Formula  Case  Functional  Average linear-response Hubbard U (r2SCAN) [eV]  Average metal–ligand intersite Hubbard V from linear response (r2SCAN) [eV]
pyrochlore Hg$_{2}$Ni$_{2}$OF$_{6}$  element: Ni  r2SCAN+U+V  7.18  1.39